Simulation summary

According to r²SCAN, from the optical spectrum, intermetallic SrPd2In2 in I4/mmm has a plasma frequency of the Drude term of 5.11 eV.

According to r²SCAN+rVV10, K3Au2Tl3 in P-62m has a net magnetic moment μ of 0.00 Bohr magnetons per atom.

At the DFT-PBEsol level, the titanium iridium aluminum boride Ti2Ir2AlB2 in Cmmm shows an electrical resistivity at 300 K of 10.1 uOhm cm.

According to DFT-r2SCAN, LaThB4C4 in P4/m has a crystal density of 6.76 g/cm^3, a decomposition energy (negative if stable) of 11 meV/atom, an energy of cohesion of 7.00 eV per atom and a total density of states (TDOS) at EF of 0.25 per eV per atom.

According to r²SCAN+rVV10, the calcium mercury oxide CaHg2O2 in C2/m has an enthalpy of formation of -1.55 eV per atom.

According to DFT-r2SCAN, intermetallic YRh2Zn in P4/mmm has an ω_max(Γ) without LO-TO splitting of 216 cm⁻¹, a wavenumber of the softest optical phonon of 96 cm⁻¹ and an Y vibrational wavenumber (in phase with its own images) of 163 cm⁻¹.

According to DFT-r2SCAN, Li2SbO(BO3) in Cc has a crystal density of 3.13 g/cm^3, a decomposition energy (negative if stable) of 39 meV/atom and an energy of cohesion of 5.02 eV per atom.

At the DFT-HSE06 level, the calcium beryllium tungsten oxide Ca3Be3W2O12 in Ia-3d shows a calculated Eg (direct) of 4.72 eV and a calculated Eg (with SOC) of 4.58 eV.